We ran DFT-r2SCAN on LiRu15B24 (P3m1) and found that its magnetic moment per atom is 0.00 Bohr magnetons per atom.

When NaPt2Ga4 (Pnma) is calculated with DFT-r2SCAN, the magnetic moment per atom is 0.00 Bohr magnetons per atom.

When pyrite-type ZnSe2 is calculated with DFT-PBEsol, the magnetic moment per atom is 0.00 Bohr magnetons per atom.

When Cu2InO4 (I41/a) is calculated with r2SCAN+rVV10, the magnetic moment per atom is 0.00 Bohr magnetons per atom.

When Lu2Sn2O7 (Fd-3m) is calculated with DFT-HSE06, the magnetic moment per atom is 0.00 Bohr magnetons per atom.

We ran DFT-r2SCAN on YVB4 (Pbam) and found that its magnetic moment per atom is 0.00 Bohr magnetons per atom.

When LiHoW2O8 (P2/c) is calculated with DFT-r2SCAN (remark: 4f moments left out), the magnetic moment per atom is 0.00 Bohr magnetons per atom.

We ran DFT-r2SCAN on ZnSc2O4 (Fd-3m) and found that its magnetic moment per atom is 0.00 Bohr magnetons per atom.

We ran DFT-r2SCAN on Co2Ir (P63/mmc) and found that its magnetic moment per atom is 1.44 Bohr magnetons per atom.

We ran DFT-r2SCAN on Sr3Ag4Ge4 (Immm) and found that its magnetic moment per atom is 0.00 Bohr magnetons per atom.

We ran DFT-r2SCAN on KPrPdO3 (C2/m) (remark: 4f moments left out) and found that its magnetic moment per atom is 0.00 Bohr magnetons per atom.

When FeCu3Al6 (P3m1) is calculated with DFT-r2SCAN, the magnetic moment per atom is 0.00 Bohr magnetons per atom.

When SnSe2 (P21/c) is calculated with rev-vdW-DF2, the magnetic moment per atom is 0.00 Bohr magnetons per atom.

When InRe4C14O14I3 (P-1) is calculated with r2SCAN+rVV10, the magnetic moment per atom is 0.00 Bohr magnetons per atom.

We ran r2SCAN+rVV10 on Ti3Te2 (I4/mmm) and found that its magnetic moment per atom is 0.00 Bohr magnetons per atom.

We ran DFT-r2SCAN on Sc2ZrN (Immm) and found that its magnetic moment per atom is 0.00 Bohr magnetons per atom.